At the GGA-PBEsol level, Ge2 Pb3 Si1 (space group P3m1) shows a density of states within about 0.2 eV of the Fermi level of 0.139 states/eV per atom, a shear modulus (Hill average) of 21.51 GPa, a Young's modulus (Hill average) of 55.37 GPa, an elastic constant C11 of 75.85 GPa, an elastic constant C12 of 30.35 GPa and an elastic constant C13 of 24.28 GPa.